Computed values

Within PBEsol, the (10-10) face of Ga3NiSi2Y3 in P-62m (5.9 Å slab) is found to have a density of states within about 0.2 eV of the Fermi level of 0.343 states/eV per atom.

The (0001) surface of CoAl3 in P63/mmc (7.5 Å film) was studied in r2SCAN, where its density of states within about 0.2 eV of the Fermi level equals 0.564 states/eV per atom.

A thin film exposing the (001) face of InTi3 (~10 Å thick ({10-10} of the parent hexagonal lattice), outermost In replaced by Al) was studied in HSE06, where its density of states within about 0.2 eV of the Fermi level equals 0.682 states/eV per atom.

The (110) surface of TaAu5 in P4/mmm (4.1 Å film) was studied in HSE06, where its density of states within about 0.2 eV of the Fermi level equals 0.422 states/eV per atom.